First-principles data

* Ca3 Ni4 Si2 in C2/m: r2SCAN elastic constant (C44) 58.3 GPa, elastic constant (C55) 21.2 GPa, elastic constant (C66) 28.1 GPa, elastic constant (C15) -9.5 GPa, elastic constant (C25) 6.6 GPa, elastic constant (C35) 7.4 GPa
* SrAgGa in P63/mmc: r2SCAN interband ε2 (0.5 eV) 40, interband ε2 (0.75 eV) 22, interband ε2 (1 eV) 18, interband ε2 (1.25 eV) 19, interband ε2 (1.5 eV) 16, interband ε2 (2 eV) 6.9